Computed values

Crystal, Space group, Case, Theory, Remark, Electron work function [eV], experimental value
trigonal Te, P3221, "(0001) surface, 4.0 Å film", DFT-PBE, -, 4.08, "Te (P3121): work function 4.73 eV (approximate, photoelectric threshold)"
W3TaSi8(010), No. 65, 3.9 Å thick film, DFT-PBE, -, 4.45, -
NbTaC2(11-20), No. 187, 3.7 Å thick film, RPBE, -, 3.73, -
HfNi2Si2, I4/mmm, "(100) surface, 3.7 Å film", DFT-PBEsol, -, 4.49, -
Pt3Gd, -, "(111) thin film, about 9 Å thick, with scandium in place of the outermost gadolinium", DFT-PBEsol, -, 4.90, -
ZrNbC2, R-3m, "(11-20) surface, 4.8 Å film", DFT-PBEsol, -, 3.73, -
Al2CaSi2, -, "(11-20) thin film, about 8 Å thick, with yttrium in place of the outermost calcium", DFT-PBEsol, -, 3.98, -
ThPb, R-3m, "(11-20) surface, 3.5 Å film", r2SCAN+SOC, -, 3.30, -
FeAsS, P21/c, "(100) surface, 5.2 Å film", DFT-PBEsol, doubtful, 4.62, -
Mg2Li3, -, "(110) thin film, about 9 Å thick, with scandium in place of the outermost lithium", DFT-PBE, -, 3.31, -
WN(10-10), No. 186, 5.0 Å thick film, DFT-PBE, -, 4.98, WN (phase not stated): work function 5 eV (capacitor top electrode material)
NiPtGeSi(110), No. 99, 9.4 Å thick film, DFT-r2SCAN, -, 4.76, -